DFT results

Calculations on a H-for-Se substitution (H(Se)) in rhombohedral dibismuth triselenide in R-3m (at the 6c position, 3 × Bi at ⟨d⟩ = 2.85 Å) with DD-RSH-CAM yield a shortest H–Bi bond length, q = +1 of 1.89 Å and an off-center displacement of H (charge state +1) of 0.96 Å.